First-principles data

| Compound | Symmetry | System | Method | Formation enthalpy [eV atom⁻¹] |
|---|---|---|---|---|
| CsNaCd2I6 | C2 | - | HSE | -1.05 |
| BaCuGe | P6_3/mmc | - | r²SCAN | -0.41 |
| Cs2BiCuBr6 | Fm-3m | - | r²SCAN | -1.26 |
| KPt4Ge2 | R-3m | non-spin-polarized | r²SCAN | -0.45 |